Calculated properties

compound; space group; case; theory; remark; result; expt.
cubic O₃PbZr; -; -; r²SCAN+rVV10; doubtful; hole mass (harmonic mean over directions) 1.571 m_e; -
CaZnCdWO6; R3; -; DFT (LDA); -; hole mass (harmonic mean over directions) 2.565 m_e; -
wurtzite OZn; P6₃mc, no. 186; +0.75% shear strain between [11-20] and [1-100]; DFT-PBEsol; -; "hole mass (harmonic mean over directions) 0.420 m_e; energy relative to the unstrained cell 0.079 meV/atom; shear stress 0.286 GPa"; unstrained OZn (wurtzite, P63mc): hole mass = 0.59 m_e (single value)
Be₄Hg₃S₆Se; R3m, no. 160; -; DFT-r2SCAN; -; hole mass (harmonic mean over directions) 0.593 m_e; -
Br₆C₆; P2₁/c, no. 14; -; optB88-vdW; -; hole mass (harmonic mean over directions) 2.291 m_e; -
C10H2F4O2Te; P-1; -; HSEsol; doubtful; hole mass (harmonic mean over directions) 5.781 m_e; -
KLiCrO4; I-4; +2% biaxial strain in the (001) plane; r²SCAN+rVV10; doubtful; hole mass (harmonic mean over directions) 6.519 m_e; -
Ge₂Na₂Se₅; P2₁/c, no. 14; -; r²SCAN+rVV10; doubtful; hole mass (harmonic mean over directions) 2.470 m_e; -
Si2HCl5; P21/c; -; DFT-r2SCAN; -; hole mass (harmonic mean over directions) 3.512 m_e; -
Bi4Ge3O12; I4/mmm; -; rev-vdW-DF2; -; hole mass (harmonic mean over directions) 1.304 m_e; -
Tl2CdGeO4; I-4; -; DFT-PBEsol; -; hole mass (harmonic mean over directions) 1.227 m_e; -
CoF₆Mn; R3̄, no. 148; -; DFT-HSE06; "not the ground state; doubtful"; hole mass (harmonic mean over directions) 6.884 m_e; -